| formula | symmetry | case | method | result |
|---|---|---|---|---|
| HfWTe$_8$ | P422, no. 89 | - | PBEsol | density of states N(E) averaged over approximately E$_F$ ± 0.2 eV 0.277 states/eV per atom; G$_{VRH}$ 22.26 GPa; Young's modulus (Voigt–Reuss–Hill average) 56.13 GPa; elastic stiffness c11 89.23 GPa; elastic stiffness c12 19.41 GPa; elastic stiffness c13 13.19 GPa |
| YAl$_2$Ge$_2$ | P-3m1, no. 164 | (11-20) surface, 8.5 Å thick layer | PBEsol | WF 4.03 eV |
| Mg$_3$Zn$_2$CdTe$_6$ | P31m, no. 157 | (10-10) surface, 20.1 Å thick layer | PBEsol | IP 5.50 eV |
| HfNbCP | P4/mmm, no. 123 | - | PET-OMat-S (machine-learned potential) | V/N 14.6 Å³ per atom |